Computed values

wurtzite gallium nitride, arsenic on the nitrogen site neighboring iron on the gallium site, charge +2, spin 5/2, about Cs symmetry, nucleus: Ga with 4 N at 1.91 to 1.98 Å, 2.78 Å from the atom with the most spin; HSE06 (remark: a state with opposed spins is lower; not HSE06's ground state; the sign means little, as η is near 1); e²qQ/h for ⁶⁹Ga: -18.6 MHz; electric field gradient asymmetry parameter: 0.93